With PBEsol ΔSCF on r²SCAN+rVV10 geometries, we obtain for a surface Hf atom (bonded to 6 O, and to N of the adsorbate; 1.5 Å below the adsorbate-free surface's top heavy atom) beside intact adsorbed SiMe3(NHSiMe3) on hydroxylated monoclinic HfO2(-111), with 2.3 terminal OH and 2.3 bridging OH per nm² (coverage 0.76 per nm²) (remark: its lab check passed, but had no case like this; its calibration, in a metal, may not carry over; less sure for a transition metal in a compound) a core-level Hf 4f7/2 binding energy (from the vacuum level of the adsorbate-free surface, calibrated to one measured line) of 21.09 eV.